{"formula": "NiAlSn", "sg": "F-43m, cubic", "xc": "r2SCAN", "density of states within about 0.4 eV of the Fermi level [states/eV per atom]": 0.315}
{"formula": "TaNb2C3", "sg": "P4/nmm, tetragonal", "case": "(100)-oriented surface, 4.7 Å film", "xc": "optB88-vdW", "density of states within about 0.2 eV of the Fermi level [states/eV per atom]": 0.648}
{"formula": "Zn2SnPbAs2Sb2", "sg": "C2, monoclinic", "xc": "vdW-DF2", "volume [Å³/atom]": 33}
{"formula": "In3AlSb4", "sg": "P3m1, trigonal", "case": "(11-20)-oriented surface, 11.3 Å film", "xc": "HSE03", "ionization potential [eV]": 5.0}
{"formula": "SrMnSn", "sg": "P4/nmm, tetragonal", "case": "neutral tin vacancy defect (VSn), 24-atom cell, from the pure elements", "xc": "r2SCAN+rVV10", "remark": "doubtful: it includes the strain energy of another functional's geometry", "formation energy [eV]": 3.3}
{"formula": "PtCuAl2", "sg": "Fm-3m", "case": "neutral Pt-on-Al antisite, 32-atom cell, from the pure elements", "xc": "HSE06", "remark": "doubtful: it includes the strain energy of another functional's geometry", "formation energy [eV]": 0.1}
{"formula": "BaAu2Ga2", "sg": "P4/nmm", "case": "neutral Ba vacancy, 40-atom cell", "xc": "PBEsol", "density of states within about 0.4 eV of the Fermi level [states/eV per atom]": 0.533}
{"formula": "Ti3Au4Al", "sg": "I4/mmm, tetragonal", "case": "(100)-oriented surface, 6.6 Å film", "xc": "r2SCAN", "remark": "doubtful", "work function [eV]": 4.2}
{"formula": "Fe4Ru8MgInGa2", "sg": "I4/mmm, tetragonal", "xc": "MACE-MPA-0 (machine-learned potential)", "transverse speed of sound in a polycrystal [km/s]": 3.103, "elastic Debye temperature [K]": 427.8}
{"formula": "Au", "sg": "Fm-3m", "xc": "vdW-DF3-opt1", "density of states within about 0.4 eV of the Fermi level [states/eV per atom]": 0.290}
{"formula": "Cu3SbSe4", "sg": "I-42m", "case": "Ag substituting for Cu (site 1 of 2), 1 in 12", "xc": "MS-PBEl", "density of states within about 0.4 eV of the Fermi level [states/eV per atom]": 0.330}
{"formula": "In5Sn2Bi4", "sg": "P2/m, monoclinic", "case": "neutral tin vacancy defect (VSn), 33-atom cell", "xc": "HSE06", "remark": "doubtful", "density of states within about 0.4 eV of the Fermi level [states/eV per atom]": 0.422}
{"formula": "NaFeO2", "sg": "Pc, monoclinic", "measured": "NaFeO2 (β, Pna21): ordered moment 4.2 μB (for Fe, 290 K)", "xc": "DD-RSH-CAM", "computed widest gap near the Fermi level [eV]": 5.404, "computed gap between filled and empty levels [eV]": 5.404, "largest spin moment on one atom [μB]": 4.177}
{"formula": "Rh4NiIn5", "sg": "P4/mmm", "case": "Al substituting for In (site 1 of 3), 1 in 20", "xc": "r2SCAN", "substitution energy [eV]": -0.9}
{"formula": "Mn4Fe3Ni5", "sg": "Cm, monoclinic", "case": "palladium atom occupying a nickel lattice site (PdNi) (site 5 of 5), 1 in 15", "xc": "PBEsol", "remark": "not the ground state; doubtful", "density of states within about 0.4 eV of the Fermi level [states/eV per atom]": 1.277, "spin polarisation near the Fermi level [%]": -7.70, "net spin moment of the cell [μB]": 19.81, "largest spin moment on one atom [μB]": 2.139}
{"formula": "Gd2SCl4", "sg": "C2/c", "xc": "r2SCAN", "largest spin moment on one atom [μB]": 6.997}